formula, symmetry, system, method, remark, result, experiment
Li2ZnSnS4 (lithium zinc tin sulfide), No. 31, -, DFT (PBE), -, crystal density 3.092 g/cm^3; mean nearest-neighbour (NN) spacing 2.386 Å; lattice parameter a 7.752 Å; cell length b 7.006 Å; c 6.452 Å; shortest interatomic distance involving Sn 2.416 Å, Li2ZnSnS4 (phase not stated): density = 3.173 g/cm³ (calculated from X-ray cell)
WC-type NbN, P-6m2, -, RPBE, -, lowest optical phonon frequency at Γ (imaginary shown as negative) 493.8 1/cm, -
ordered W0.5Mo0.5S2, -, "nanosheet, biaxially strained in plane by +0.5%", DFT (PBE), -, E_vac − E_VBM 5.82 eV, -
ZnZrH6, R-3m, at 10 GPa, DFT (PBEsol), -, volume change -7.789 %, -
orthorhombic RuB2, -, "ε_[100] = -2.4%, uniaxial", DFT (PBEsol), without LO-TO splitting, highest phonon wavenumber at q = 0 (without LO–TO splitting) 854 1/cm, -
WN (tungsten nitride), No. 194, -, DFT (PBEsol), -, crystal density 16.55 g/cm^3; mean nearest-neighbour (NN) spacing 2.173 Å; lattice parameter a 2.823 Å; c 5.751 Å; average of the 6 shortest interatomic distances from the W site 2.173 Å, WN (phase not stated): density = 15940 kg/m³
ScNbSi2, Pmc21, -1% biaxial strain in the (001) plane, PET-OMat-S (machine-learned potential), -, volume per atom 16.3 A^3/atom, -
rock-salt NaCl, -, -, HSE06@PBE, -, calculated minimum direct energy gap 6.512 eV, band gap = 8.97 eV
NaLiTaNbO6, R3, -, DFT-LDA, -, ΔEf -2.90 eV atom⁻¹, -
TiSi (titanium silicide), No. 65, "[001] axis strained by -3%, remaining dimensions unchanged", r²SCAN+rVV10, -, calculated Eg 0.00 eV, "unstrained TiSi (Pnma): band gap = 0 eV (metallic, no gap)"
ordered W0.5Mo0.5N, No. 156, (0001)-plane biaxial strain: -1.6%, DFT (PBE), -, average DOS within approximately ±0.2 eV of the Fermi level 0.351 states/eV per atom; strain energy 13.24 meV/atom; ⟨σ∥⟩ (tension positive) -12.65 GPa, -
α-WO3, No. 130, -, DFT (PBE), -, ΔEf -2.12 eV atom⁻¹, "WO3 (monoclinic, P21/c): formation enthalpy = -842.7 kJ/mol, or -2.184 eV/atom (298 K)"